{"formula": "orthorhombic TaIr7", "sg": "Fmmm, orthorhombic", "xc": "DFT (r2SCAN)", "volumetric mass density [g/cm3]": 21.74, "decomposition energy (negative if stable) [meV/atom]": 103, "cohesive energy [eV/atom]": 7.50, "density of states at the Fermi level [per eV per atom]": 0.91}
{"formula": "orthorhombic RbLiZrF6", "sg": "Immm, orthorhombic", "xc": "DFT (r2SCAN)", "volumetric mass density [g/cm3]": 3.62, "decomposition energy (negative if stable) [meV/atom]": 45, "cohesive energy [eV/atom]": 5.12}
{"formula": "monoclinic MnTaO4", "sg": "P21/c, monoclinic", "xc": "r²SCAN+U", "volumetric mass density [g/cm3]": 7.34}
{"formula": "orthorhombic LaUS3", "sg": "Pnma, orthorhombic", "xc": "DFT (r2SCAN)", "volumetric mass density [g/cm3]": 6.53, "decomposition energy (negative if stable) [meV/atom]": -10, "cohesive energy [eV/atom]": 5.89, "density of states at the Fermi level [per eV per atom]": 0.16}